Computed values

Q: What does DFT (r2SCAN) give for orthorhombic Ho2ReB6 (holmium rhenium boride) [Pbam]?
A: The colour CIELAB (L*) is 70, the colour CIELAB (a*) is -1, the colour CIELAB (b*) is -1 and the colour CIELAB (C*) is 1.

Q: What does r2SCAN+rVV10 give for triclinic Pb2(HF2)(PF6)F2 [P-1]?
A: The electron mass (at 15° from [1−10]) is 0.91 m_e, the electron mass (at 17° from [110]) is 1.5 m_e and the electron mass (at 3° from the normal to the ab plane) is 1.7 m_e.

Q: What does DFT (r2SCAN) give for monoclinic Co2FeSe4 (cobalt iron selenide) [C2/m]?
A: The states at the Fermi level is 0.27 per eV per atom.

Q: What does DFT (r2SCAN) give for orthorhombic CuPtSbS2 [Cmc2_1]?
A: The interband ε2 (0.5 eV) is 2.0, the interband ε2 (0.75 eV) is 10, the interband ε2 (1 eV) is 19, the interband ε2 (1.25 eV) is 16, the interband ε2 (1.5 eV) is 16 and the interband ε2 (2 eV) is 14.

Q: What does r2SCAN+rVV10 give for monoclinic Sr2AgSb2 (strontium silver antimonide) [C2/m]?
A: The mean Bader basin volume (Sr) is 21.2 Å³, the mean Bader basin volume (Ag) is 27.0 Å³ and the mean Bader basin volume (Sb) is 42.9 Å³.

Q: What does DFT (r2SCAN) give for monoclinic La3Zr2TaN6 (lanthanum zirconium tantalum nitride) [C2/m]?
A: The width of hyperbolic range is 0.00 eV and the mean interband ε2 from 800 to 2500 nm is 23.

Task: estimate the DFT (r2SCAN) result for Ba2AuGe [Cmcm].
Answer: electrons per atom (filled shells, Ba 5p) 6.0, band centre from the Fermi level (filled shells, Ba 5p) -14.15 eV, electrons per atom (filled shells, Au 5d) 9.9, band centre from the Fermi level (filled shells, Au 5d) -4.79 eV, electrons per atom (filled shells, Ge 4s) 1.6 and band centre from the Fermi level (filled shells, Ge 4s) -7.86 eV

Task: estimate the DFT (r2SCAN) result for rhombohedral Ba6Y2W3O18 (barium yttrium tungsten oxide) [R-3m].
Answer: electron mass (in the ab plane) 1.2 m_e

Q: What does hybrid DFT (HSE06) give for hexagonal barium dibromide?
A: The calculated least direct gap is 4.92 eV, the calculated band gap with spin-orbit coupling is 4.72 eV and the calculated least direct gap with spin-orbit coupling is 4.72 eV.

Q: What does DFT (r2SCAN) give for TlZnAsO4 [P21]?
A: The gap slope with pressure is -59.9 meV/GPa, the calculated gap slope with log volume is 2.49 eV and the hydrostatic bulk modulus is 41.6 GPa.

Task: estimate the DFT (r2SCAN) result for monoclinic Ho4O4(BO3)Cl [P2_1/c].
Answer: bulk over shear modulus 2.37, longitudinal sound speed 5.07 km/s, transverse sound speed 2.64 km/s, mean sound speed 2.95 km/s, Debye temperature 367 K and minimum lattice thermal conductivity 1.0 W/(m K)

Q: What does DFT (r2SCAN) give for tetragonal Ta-Nb-Sn compound TaNb2Sn [P4_2/mmc]?
A: The elastic constant (C11) is 291 GPa, the elastic constant (C12) is 133 GPa, the elastic constant (C13) is 112 GPa, the elastic constant (C33) is 310 GPa, the elastic constant (C44) is 34.6 GPa and the elastic constant (C66) is 25.9 GPa.

Q: What does r2SCAN shifted to the HSE06 gap give for cubic Nb-V-Al compound NbV2Al [Fm-3m]?
A: The refractive index at long wavelengths is 5.29, the electronic permittivity is 28.0, the refractive index at 589 nm is 5.43, the onset of direct absorption at 1 per μm is 1.33 eV, the calculated onset above band gap is 0.07 eV and the onset of direct absorption at 10 per μm is 1.37 eV.

Q: What does DFT (r2SCAN) give for Hf2Au8Al [Immm]?
A: The width of hyperbolic range is 0.00 eV and the mean interband ε2 from 800 to 2500 nm is 39.

Task: estimate the r2SCAN+rVV10 result for monoclinic C7H3Cl2N [C2/m].
Answer: elastic constant (C46) -4.2 GPa

Task: estimate the DFT (r2SCAN) result for monoclinic La-Co-Ga compound LaCoGa [C2/m].
Answer: electrons per atom (filled shells, Ga 4s) 1.2, band centre from the Fermi level (filled shells, Ga 4s) -6.44 eV, electrons per atom (filled shells, Ga 4p) 2.2 and band centre from the Fermi level (filled shells, Ga 4p) -2.10 eV

Q: What does DFT (r2SCAN) give for Y4ZnSe3 [Pm-3m]?
A: The states at the Fermi level per eV per atom of its element (Y 4d) is 0.65, the states at the Fermi level per eV per atom of its element (Zn 3d) is 0.012 and the states at the Fermi level per eV per atom of its element (Se 4p) is 0.070.

Q: What does r2SCAN shifted to the HSE06 gap give for monoclinic Mg3Al2N4 (magnesium aluminum nitride) [C2/c]?
A: The refractive index at long wavelengths is 2.06, the electronic permittivity is 4.23, the refractive index at 589 nm is 2.11, the birefringence at long wavelengths is 0.044, the birefringence at 589 nm is 0.052 and the Abbe number is 30.

Q: What does r2SCAN+rVV10 give for orthorhombic Na2MgI2Br2 [Cmmm]?
A: The field gradient Vzz (Br) is 5.96 ×10²¹ V/m², the field gradient's asymmetry (Br) is 0.04, the quadrupole coupling size (Br) is 44.5 MHz and the highest NQR line (Br) is 22.2 MHz.

Task: estimate the DFT (r2SCAN) result for orthorhombic ordered ScTe0.2Se0.8 [Immm].
Answer: colour CIELAB (L*) 65, colour CIELAB (a*) 19, colour CIELAB (b*) 47 and colour CIELAB (C*) 51

Task: estimate the r2SCAN+rVV10 result for Pt2IrS6 [C2/m].
Answer: absorption of a small sphere in water (400 to 700 nm) 9.5 μm²/μm³ and absorption of a small sphere in water (700 to 1350 nm) 4.7 μm²/μm³

Task: estimate the DFT (r2SCAN) result for trigonal CsKPoO3 [P-3m1].
Answer: r2SCAN gap without the coupling 3.59 eV

Task: estimate the r2SCAN+rVV10 result for C3H5N9 [P-1].
Answer: electrons per atom (filled shells, C 2p) 2.4, band centre from the valence band top (filled shells, C 2p) -6.52 eV, electrons per atom (filled shells, H 1s) 0.5, band centre from the valence band top (filled shells, H 1s) -7.23 eV, electrons per atom (filled shells, N 2p) 3.3 and band centre from the valence band top (filled shells, N 2p) -4.92 eV

Task: estimate the DFT (r2SCAN) result for tetragonal caesium tetrafluoroaluminate (CsAlF4) [I4/mcm].
Answer: mean electron effective mass 0.49 m_e